2H-MoS2 [P63/mmc], O on S's site next to P on S's site, 2H polytype, at the measured lattice, charge -1 / r²SCAN (remark: such values missed their lab check, which had only other elements) / initial-state contribution to the Mo 3d XPS binding-energy shift from the pristine crystal, averaged over 3 atoms 1.8 Å from the defect centre: -0.48 eV / initial-state contribution to the S 2p XPS binding-energy shift from the pristine crystal, averaged over 6 atoms 3.4 Å from the defect centre: -0.37 eV / initial-state contribution to the S 2p XPS binding-energy shift from the pristine crystal, averaged over 6 atoms 3.6 Å from the defect centre: -0.49 eV